r2SCAN gives a Mg-on-Hf substitution paired with a S-on-O substitution in baddeleyite-type hafnium oxide (charge +4, at a 3-fold site of O, C1 symmetry, local vibrational mode: the highest of 2) (remark: its lab check passed, but had no case like this) a harmonic frequency shift Δω for ³⁴S relative to ³²S at the defect's sulfur site of -11.0 cm⁻¹.
r2SCAN predicts that a Cd-on-In substitution paired with a Si-on-In substitution in cubic indium phosphide (F$\bar{4}$3m, cubic) (charge 0, Cs symmetry, local vibrational mode: the 7th highest of 8 found about its light atoms, in a phonon gap) (remark: its lab check passed, but had no case like this; further local modes may be missing) has a Δω$_{harm}$ (²⁸Si→³⁰Si at defect Si) of -1.9 cm⁻¹.
r2SCAN predicts that a B-on-Ga substitution paired with the Ga vacancy in wurtzite gallium nitride (charge -1, C1 symmetry, local vibrational mode: the 4th highest of 6 found about its light atoms, in a phonon gap) (remark: its lab check passed, but had no case like this) has a ¹¹B→¹⁰B isotope shift of the harmonic frequency for the defect's B atom of 4.4 cm⁻¹.
r2SCAN predicts that a Be-on-Al substitution paired with a H interstitial in zinc blende aluminum arsenide (charge 0, C3v symmetry, local vibrational mode: the highest of 5, mainly a stretch of As-H) has a H→D isotope shift of the defect's harmonic vibrational frequency of -610.1 cm⁻¹ and a harmonic frequency ratio r = ω(H)/ω(D) for deuterium substitution of the defect's hydrogen of 1.406.
r2SCAN predicts that a N-on-O substitution paired with a P-on-Ge substitution in hexagonal germanium dioxide (charge 0, C1 symmetry, local vibrational mode: the highest of 7, shared by the defect's P and N) (remark: its lab check passed, but had no case like this) has a Δω$_{harm}$ (¹⁴N → ¹⁵N at the defect N) of -31.9 cm⁻¹.
r2SCAN gives S on a lattice site paired with a C interstitial in diamond cubic silicon (charge +1, Cs symmetry, local vibrational mode: the highest of 2) a harmonic frequency shift Δω for ³⁴S relative to ³²S at the defect's sulfur site of -2.4 cm⁻¹, a Δω$_{harm}$ (¹²C→¹³C at defect C) of -26.8 cm⁻¹ and an isotopic shift Δν in the harmonic approximation (³⁰Si relative to ²⁸Si at a site 1.88 Å from the C of the defect) of -1.9 cm⁻¹.
r2SCAN gives a Mg-on-Si substitution in 4H-silicon carbide (4H polytype, charge -1, nearly C3v symmetry, local vibrational mode: the 4th highest of 4, mostly of atoms other than the defect's Mg, in a phonon gap) (remark: its lab check passed, but had no case like this) a ²⁴Mg → ²⁶Mg isotope shift of the harmonic frequency (defect Mg atom substituted) of -0.7 cm⁻¹.